Formula	Space group	System	Theory	Result
HfV2C2	#12	Immm configuration	r2SCAN	a 5.054 angstrom; lattice parameter b 9.726 angstrom; lattice parameter c 3.095 angstrom; crystallographic density Dx 8.403 g/cm^3; average nearest-neighbor distance 2.062 angstrom
Fe3Ni	#71	at 4 gigapascals	PBEsol	d_max from Fe to its first coordination shell 2.868 angstrom; volume change -1.944 %